{"formula": "Y-doped, O-deficient tetragonal ZrO2 (P42/nmc) with Y on 12.5% of cation sites and compensating vacancies on 3.12% of O sites", "case": "clamped to the polar phase's (111) plane at +2% biaxial strain, in its own lowest orientation, one quasi-random Zr28Y4O62 cell", "xc": "r²SCAN+rVV10", "remark": "the tetragonal cell is distorted, and is tetragonal only on average", "average Z*_Born(Y) [e]": 3.96, "average Z*_Born(Zr) [e]": 5.34, "average Z*_Born(O) [e]": -2.67}
{"formula": "tetragonal (P42/nmc) ZrO2 with Y on 6.25% of the cation sites and compensating vacancies on 1.56% of the O sites", "case": "clamped to the polar phase's (001) plane at -2% biaxial strain, in its own lowest orientation, one quasi-random Zr30Y2O63 cell", "xc": "r²SCAN+rVV10", "average Z*_Born(Y) [e]": 4.00, "average Z*_Born(Zr) [e]": 5.44, "average Z*_Born(O) [e]": -2.72}
{"formula": "polar orthorhombic (Pca21) Hf0.5Zr0.5O2 with Y on 6.25% of the cation sites and compensating vacancies on 1.56% of the O sites", "case": "(001) film at +2% biaxial strain, one quasi-random Hf15Zr15Y2O63 cell", "xc": "r²SCAN+rVV10", "average Z*_Born(Y) [e]": 3.95, "average Z*_Born(Hf) [e]": 5.21, "average Z*_Born(Zr) [e]": 5.28, "average Z*_Born(O) [e]": -2.62}
{"formula": "Y-substituted m-phase HfO2 (P21/c) with an Y cation fraction of 6.25% and a compensating O-vacancy fraction of 1.56%", "case": "clamped to the polar phase's (111) plane at +2% biaxial strain, in its own lowest orientation, one quasi-random Hf30Y2O63 cell", "xc": "r²SCAN+rVV10", "average Z*_Born(Y) [e]": 3.96, "average Z*_Born(Hf) [e]": 5.12, "average Z*_Born(O) [e]": -2.56}